DFT results

| Compound | Case | Functional | Remark | Result |
|---|---|---|---|---|
| amorphous InGaZnO₄ quenched at 270 K/ps | Ga atom (bonded to 5 O; 3.72 Å from the defect) at interstitial H (charge -1; as H on metal; nearest metals Zn at 1.7 Å, In at 1.9 Å, Zn at 2.6 Å, Ga at 2.8 Å and Ga at 3.0 Å) | LAK on r2SCAN geometries | such values missed their lab check; a learned potential made the glass; usually not the lowest form at this charge | quadrupole coupling C_Q of ⁷¹Ga -10.1 MHz |
| α-cristobalite SiO₂(101) with single silanols (one OH per surface Si) at 4.9 per nm² | reaction O-Hf(MeCp)2(OMe)* + H2O + H2O → O-Hf(MeCp)2(OH)* + MeOH + H2O (co-reactant's ligand exchange; following O-H* + Hf(MeCp)2Me(OMe) → O-Hf(MeCp)2(OMe)* + CH4; the grafted Hf is bonded to one O of the surface), 1.63 nm² cell | rev-vdW-DF2//r2SCAN+rVV10 | r2SCAN+rVV10 missed its lab check on barriers; a higher saddle may lie on the way | activation barrier (from the adsorbed state) 0.86 eV; transition-state energy (relative to the separated reactants) -0.29 eV; reverse barrier (from the adsorbed products) 0.11 eV; overall barrier (largest rise from any state to a later one, desorption included) 1.47 eV |